DFT results

| Formula | Symmetry | System | Method | Remark | ΔE_sub [eV] |
|---|---|---|---|---|---|
| monoclinic Ga4Al2P3Sb3 | Cm | In-on-Al substitution (next to 2 P and 2 Sb), sublattice concentration 1/6 | r2SCAN+SOC | - | 0.3 |
| hexagonal Ti3Ni2Au3 | P-62m | Ta-on-Ti substitution, sublattice concentration 1/9 | DFT-PBEsol | - | 0.8 |
| monoclinic SnGe9Si2 | Cm | As-on-Ge substitution (site 4 of 9), sublattice concentration 1/27 | MS-PBEl | doubtful: it includes the strain energy of another functional's geometry | 0.6 |
| triclinic Cs4FeO3 | P-1 | Au-on-Fe substitution, sublattice concentration 1/4 | DFT-r2SCAN | - | 2.0 |
| MgZn3Se4 | P-43m | Sb substituting for Se, 1 in 16 | optB88-vdW | doubtful: it includes the strain energy of another functional's geometry | 2.9 |
| rhombohedral barium bismuthate | R3 | P-on-Bi substitution (site 2 of 2), sublattice concentration 1/8 | DFT-r2SCAN | - | -3.0 |
| rhombohedral KLi2As | R-3m | S-on-As substitution, sublattice concentration 1/16 | r2SCAN+D3(BJ)-ATM | doubtful | -0.6 |
| TaCuGa2 | P4/mmm | Hf substituting for Ta, 1 in 8 | DFT-r2SCAN | - | -0.9 |
| rhombohedral Sc2GeTe | R3m | Sb-on-Te substitution, sublattice concentration 1/7 | PET-MAD-S 1.6 (machine-learned potential) | - | 1.0 |
| monoclinic potassium niobate | Pm | Zr-on-K substitution, sublattice concentration 1/6 | DFT-HSE06 | doubtful: it includes the strain energy of another functional's geometry | 0.5 |
| La2Rh3ZnP4 | P-4m2 | Li substituting for Zn, 1 in 4 | DFT-r2SCAN | - | -0.9 |
| tetragonal SrCa2Zn2 | P4/mbm | Mg-on-Zn substitution, sublattice concentration 1/12 | DFT-HSE06 | - | 0.4 |
| monoclinic La3NOS2 | C2/m | Se-on-S substitution (6-fold site), sublattice concentration 1/8 | r2SCAN+SOC | doubtful: it includes the strain energy of another functional's geometry | 0.2 |
| D019 Ti3In | P6_3/mmc | Sc-on-Ti substitution, sublattice concentration 1/18 | DFT-PBEsol | - | 0.1 |
| cubic ordered Hg0.25Zn0.75S | P-43m | In-on-Hg substitution, sublattice concentration 1/4 | DFT-r2SCAN | - | 0.2 |
| tetragonal ordered Mg0.2Hg0.4Zn0.4Se | I-4m2 | Cu-on-Zn substitution, sublattice concentration 1/10 | vdW-DF | doubtful: it includes the strain energy of another functional's geometry | 1.8 |
| hexagonal WTi2C2Si | P6_3/mmc | Bi-on-Si substitution, sublattice concentration 1/8 | BEEF-vdW | doubtful: it includes the strain energy of another functional's geometry | 1.7 |
| tetragonal La2Au3Zn4Ga | P-4m2 | Al-on-Zn substitution (site 1 of 3), sublattice concentration 1/16 | DFT-PBEsol | - | -0.5 |
| VCo2Si3 | R3m | Pt substituting for Co (next to 7 Si and 1 V), 1 in 8 | PET-OMat-S (machine-learned potential) | - | -0.4 |
| hexagonal potassium dichloroiodate | P6_3/mmc | Rb-on-K substitution, sublattice concentration 1/8 | DFT-r2SCAN | - | 0.0 |
| Sr3ZnPtO6 | R-3c | Rh substituting for Pt, 1 in 4 | MACE-MPA-0 (machine-learned potential) | - | -0.3 |
| rhombohedral ordered In0.75Ga0.25As0.25Sb0.75 | R3m | Si-on-In substitution (next to 3 As and 1 Sb), sublattice concentration 1/12 | DFT-HSE06 | - | 1.7 |
| monoclinic Cs7Fe4F15 | P2_1/c | Ga-on-Fe substitution (site 1 of 2), sublattice concentration 1/8 | DFT-HSE06 | doubtful: it includes the strain energy of another functional's geometry | 2.6 |
| hexagonal MnWN2 | P6_3/mmc | Sn-on-W substitution, sublattice concentration 1/8 | DFT-PBEsol | - | 4.9 |
| V2MoIr | Fm-3m | Zr substituting for V, 1 in 16 | BEEF-vdW | - | 0.2 |
| chi-WCo3 | - | Ni-on-Co substitution, sublattice concentration 1/18 | DFT-r2SCAN | doubtful: it includes the strain energy of another functional's geometry | -0.1 |
| cubic LiPd2 | Fd-3m | Ag-on-Li substitution, sublattice concentration 1/8 | PET-OMat-S (machine-learned potential) | - | 0.9 |
| tetragonal MnRh5Se8 | I-4m2 | P-on-Se substitution (next to 4 Rh), sublattice concentration 1/16 | DFT-r2SCAN | - | 0.4 |
| orthorhombic AgCu2PS4 | Pmn2_1 | Ti-on-P substitution, sublattice concentration 1/4 | DFT (LDA) | doubtful: it includes the strain energy of another functional's geometry | -2.2 |
| orthorhombic CZTS | Pmn2_1 | In-on-Zn substitution, sublattice concentration 1/4 | DFT-PBEsol | - | 1.1 |
| CdI2-type silicon disulfide | - | Nb-on-Si substitution, sublattice concentration 1/9 | r2SCAN+D3(BJ) | - | -0.3 |
| rhombohedral MgNi4Ga3 | R-3m | In-on-Ga substitution (8-fold site), sublattice concentration 1/12 | SevenNet-l3i5 (machine-learned potential) | - | 0.7 |